GdAg2 [I4/mmm], (001) surface, 13.9 Å film; hybrid DFT (HSE06); net magnetization: 2.48 μ_B/atom
ScHf2Zn9(100) surface [#12], film 12.5 angstroms in thickness; MS0 (remark: doubtful: it includes the strain energy of another functional's geometry); specific surface energy: 1.56 J m⁻²
Au3Ag2In(001) surface [#10], film 6.4 angstroms in thickness; TM (remark: doubtful: the k-mesh, or the interpolation on it, may be too coarse); DOS within ~0.2 eV of EF: 0.387 states/eV per atom
Ti4NiGaN2(11-20) surface [#187], film 7.4 angstroms in thickness; DFT-LDA (remark: doubtful: it includes the strain energy of another functional's geometry); specific surface energy: 2.35 J m⁻²
Mo3Pd2N [P4132], C substituting for N, 1 in 4; hybrid DFT (HSE06); ΔE_sub: 0.89 eV
ordered In0.5Ga0.5F3 [#148], Cd_In center, site fraction 1/4; r²SCAN+D3(BJ); total magnetic moment per cell: 1 Bohr magnetons; maximum site-projected spin moment: 0.178 Bohr magnetons
Pd2Si [#157], Al_Pd center (4-fold site), site fraction 1/18; DFT (r2SCAN); DOS within ~0.4 eV of EF: 0.194 states/eV per atom
FePt2Au(110) surface [#123], film 7.8 angstroms in thickness; DFT (PBEsol); calculated Eg: 0.00 eV
NbPd(101) surface [#123], film 13.8 angstroms in thickness; DFT (r2SCAN); DOS within ~0.2 eV of EF: 0.879 states/eV per atom
TaV5CrGa [Pmm2]; DFT (PBEsol); calculated Eg: 0.00 eV
Mn2Pd3Au6 [#12]; DFT-LDA; DOS within ~0.4 eV of EF: 0.414 states/eV per atom; spin polarization P close to the Fermi level: -24.32 %; maximum site-projected spin moment: 3.823 Bohr magnetons
BaO2F [R3m], neutral F vacancy, 32-atom cell; DFT (r2SCAN); average outward movement of the atoms coordinating the defect site: -0.355 Å; maximum host-atom displacement Δr_max: 0.958 Å
CuCdAlS3 [#8]; PET-OMAD-S (machine-learned potential); volume: 20.0 Å³ per atom
SrAu2In(10-10) surface [#194], film 4.1 angstroms in thickness; DFT (r2SCAN); average nearest-neighbour interatomic distance: 2.921 Å; vertical distance between the film's topmost and bottommost nuclei: 2.679 Å; shortest interatomic distance: 2.900 Å
Cd3S2Te [P3m1], (11-20) surface, 10.7 Å film; hybrid DFT (HSE06); average nearest-neighbour interatomic distance: 2.554 Å; vertical distance between the film's topmost and bottommost nuclei: 9.745 Å; shortest interatomic distance: 2.459 Å
Sc3Rh2PdGa3 [#189]; hybrid DFT (HSE06) (remark: doubtful: it includes the strain energy of another functional's geometry); formation energy: -1.01 eV atom⁻¹
ScZr2Bi(001) surface [#63], film 6.4 angstroms in thickness; hybrid DFT (HSE06) (remark: doubtful: it includes the strain energy of another functional's geometry); specific surface energy: 1.43 J m⁻²
Ca2RuIrSn4 [Amm2], Fe substituting for Ir, 1 in 4; DFT (r2SCAN); lattice constant a: 7.571 Å; lattice parameter b: 4.303 Å; c-axis lattice parameter: 10.97 Å; average distance from the dopant site to its 9 nearest neighbors: 2.902 Å; atomic volume change ΔΩ/Ω0: 0.115 %
LaIrZn [#62]; PET-OMAD-S (machine-learned potential) (remark: without LO-TO splitting); ω_max(Γ): 173 cm-1
CsBiSTe(11-20) surface [#160], film 13.0 angstroms in thickness; hybrid DFT (HSE06); ionization potential: 4.49 eV
HfPtPb, (110) film, around 11 angstroms thick, outermost lead swapped out for germanium; DFT (PBEsol); average nearest-neighbour interatomic distance: 2.671 Å; out-of-plane distance between the outermost atoms: 8.825 Å; nearest-neighbour separation between a substitutional atom and the host film: 2.618 Å
SrLa4 [I4/mmm], Ta substituting for Sr, 1 in 5; HSEsol; DOS within ~0.4 eV of EF: 1.158 states/eV per atom
Li3SrNb4O12 [Im-3], N substituting for O, 1 in 24; SevenNet-0 (machine-learned potential); ΔE_sub: 2.96 eV
LaPd4Ga [#65]; DFT (PBEsol); DOS within ~0.4 eV of EF: 0.348 states/eV per atom